[r²SCAN] Fe₂C, slab model of the (010) surface, about 10 Å thick, with Cr for the outermost Fe (remark: doubtful): work function = 4.17 eV
[GGA-PBEsol] Fe2ZrSi2 in I4/mmm, (100) surface, 7.6 Å film: work function = 4.68 eV
[GAM] In₃NiRh₂Mg₃(10-10) surface in P-62m, 6.5 Å film: work function = 3.99 eV
[LDA] WNbTa₄(110) surface in P4/mmm, 4.6 Å film: work function = 4.80 eV
[r²SCAN] CuY₂As₂, slab model of the (11-20) surface, about 8 Å thick (on the ordered crystal's own axes): work function = 3.67 eV
[HSE06] Ge₂Si₂C(010) surface in Cm, 5.4 Å film: work function = 5.22 eV
[HSE12s+SOC] YScRuAg in P4mm, (110) surface, 4.7 Å film: work function = 3.36 eV
[GGA-PBEsol] W₄TaTi₃(100) surface in Cmm2, 7.9 Å film: work function = 3.92 eV
[r²SCAN+SOC] Y3RhPd2Sn3 in P-62m, (10-10) surface, 19.5 Å film: work function = 3.21 eV
[GGA-PBEsol] Ga₂ZnMgSr(100) surface in I-4m2, 4.4 Å film: work function = 3.09 eV
[HSE06] AgCrTe2 in R-3m, (10-10) surface, 5.7 Å film: work function = 5.17 eV
[r²SCAN] Al₂AuZr(100) surface in Cmcm, 10.2 Å film: work function = 4.41 eV
[SOGGA] Al₈RhIr₂(001) surface in Immm, 5.7 Å film: work function = 4.67 eV
[GGA-PBEsol] Ti2NbCN2 in I4mm, (100) surface, 9.1 Å film: work function = 3.41 eV
[LDA] Al₅Cu(101) surface in P4/mmm, 13.6 Å film: work function = 4.06 eV
[r²SCAN+SOC] Cu₂HfSi₂(100) surface in I4/mmm, 7.4 Å film: work function = 4.76 eV
[r²SCAN] AmOBr, Y substituting for Am in a sheet, 25% Y (remark: doubtful): work function = 5.25 eV
[GGA-PBEsol] RhIrW₂(100) surface in I4/mmm, 7.7 Å film: work function = 4.84 eV
[r²SCAN] Hf₃Se₂, neutral Hf monovacancy (V_Hf) (10-fold site) in a sheet, 20-atom cell: work function = 4.27 eV
[HISS] Mo4Cr in I4/m, (110) surface, 9.7 Å film: work function = 3.95 eV
[HSE06] Au₄Ta(110) surface in I4/mmm, 6.2 Å film: work function = 4.66 eV
[HSE06] Pt₃Rh₅(110) surface in P4/mmm, 7.7 Å film: work function = 5.41 eV
[GGA-PBEsol] hcp Ni in P63/mmc, (11-20) surface, 6.1 Å film: work function = 4.68 eV [observed: Ni (A1 (fcc), Fm-3m): work function 5.01 eV (photoelectric emission)]
[AM05] RuKO₃(10-11) surface in R-3m, 4.5 Å film: work function = 2.52 eV